Calculated properties

| Compound | Space group | Case | Theory | Remark | Result |
|---|---|---|---|---|---|
| Al<sub>7</sub>InN<sub>8</sub> | Cm | substitutional Sb impurity at the In site, chemically ordered alloy | DD-RSH-CAM | - | highest stable charge state 2 e |
| the gas-phase reaction HfCp(NMe2)3 + H2O → Hf(NMe2)3(OH) + CpH | - | - | transition-state theory on PBE0-D3(BJ) | not checked against measurements; the barrier from the reactants' complex may be much higher | log10 of the pseudo-first-order rate constant in s⁻¹ at 100 Pa of co-reactant and 200 °C -4.6; log10 of the pseudo-first-order rate constant in s⁻¹ at 100 Pa of co-reactant and 300 °C -3.4; log10 of the pseudo-first-order rate constant in s⁻¹ at 100 Pa of co-reactant and 400 °C -2.5 |